Simulation summary

Within optB88-vdW, cubic Ni3MnS4 (space group P-43m) is found to have a calculated band gap of 0.00 eV. Measurements on unstrained BeSe (F-43m) find a band gap of 4.2 eV. Within HISS, BeSe (space group P4/nmm) (+0.5% uniaxial strain along [100]) is found to have a calculated band gap of 3.92 eV. SnGe12Si3 (space group P3m1) (-1.5% biaxial strain in the (0001) plane) was studied in r2SCAN+SOC, where its calculated band gap equals 0.00 eV. Within DFT (r2SCAN), In2AlGaSe4 (space group C2) is found to have a calculated band gap of 0.89 eV. Within DFT (LDA), rhombohedral Mn3Nb2Ge (space group R-3m) is found to have a calculated band gap of 0.00 eV. tetragonal GaIn2P3 (space group I-4m2) was studied in DFT (LDA), where its calculated band gap equals 0.79 eV. monoclinic SrLi2I4 (space group C2/m) (lattice fixed to that of Li2CaI4) was studied in evGW0@r2SCAN, where its calculated band gap equals 6.53 eV. Ba3Hf2O7 (space group I4/mmm) (+0.75% biaxial strain in the (100) plane) was studied in evGW0@r2SCAN, where its calculated band gap equals 5.01 eV.